Computed values

Q³ α-cristobalite SiO2(101) surface (4.9 SiOH nm⁻²), band of the Si-O stretch of OH bonded to Si (mixed with the bend of OH bonded to Si; motion of the slab's own bonds; 5 modes per cell) at the reacting site before the step O-H* + Hf(OMe)4 → O-Hf(OMe)3* + MeOH, cell covering 1.6 square nanometres by DFT (PBEsol) -> ⟨d⟩ of the stretching bonds 1.641 Å
surface-hydroxylated α-Al2O3(0001) with bridge-bonded OH at an areal density of 15.3 nm⁻², band of the Al-O stretch of OH bonded to two Al (2 modes per cell) at the reacting site before the step O-H* + O-MoF5* → (O)2MoF4* + HF (earlier: MoF6 binds at O-H and loses F as HF), cell covering 1.4 square nanometres by DFT (PBEsol) -> ⟨d⟩ of the stretching bonds 1.811 Å
otherwise H-covered Si(110), band of the antisymmetric Ge-H stretch of GeH3 bonded to Si (one mode per cell) at the reacting site after the step GeH4(g) → GeH3* + H* (at two bonded surface atoms (bare Si and bare Si)), 1.3 nm² cell by DFT (PBEsol) (remark: the product may have lower forms) -> ⟨d⟩ of the stretching bonds 1.539 Å
clean AlN(10-10), band of the N-H stretch of NH bonded to Al and N (one mode per cell) at the reacting site after the step N2H4(g) → N2H3* + H* (at two bonded surface atoms (bare Al and bare N)), cell covering 1.2 square nanometres by DFT (PBEsol) (remark: the product may have lower forms) -> ⟨d⟩ of the stretching bonds 1.024 Å
β-Si3N4(0001) with 6.0 NH2 and 6.0 NH per nm², band of the symmetric N-H stretch of weakly hydrogen-bonded NH2 bonded to Si (one mode per cell) at the reacting site after the step N-H* + SiMe3Cl → N-SiMe2Cl* + CH4, 1.5 nm² cell by HSE06-D3(BJ) (remark: the product may have lower forms) -> ⟨d⟩ of the stretching bonds 1.010 Å
Cl/Ge(111) at 1 ML coverage (one Cl atop each surface Ge), band of the Ge-Cl stretch of Cl bonded to Ge (mixed with the motion of the slab's own bonds; 9 modes per cell), cell covering 1.2 square nanometres by r²SCAN+rVV10 -> ⟨d⟩ of the stretching bonds 2.156 Å, Cartesian force constant of the bonded pair projected onto the bond axis 13.4 eV/Å²
pristine Ru(0001), band of the antisymmetric C-H stretch of CH3 bonded to N (the higher in wavenumber of 2 such; 7 modes per cell) at the reacting site after the step Hf(NMe2)4 → Hf(NMe2)3* + NMe2*, cell covering 1.0 square nanometres by rev-vdW-DF2 (remark: the product may have lower forms) -> ⟨d⟩ of the stretching bonds 1.106 Å
a-HfO2 surface at a coverage of 6.7 OH/nm², band of the O-H stretch of OH bonded to Hf (one mode per cell), cell covering 1.2 square nanometres by r²SCAN+rVV10 (remark: one small patch, and a learned potential made the glass) -> ⟨d⟩ of the stretching bonds 0.959 Å, Cartesian force constant of the bonded pair projected onto the bond axis 50.8 eV/Å²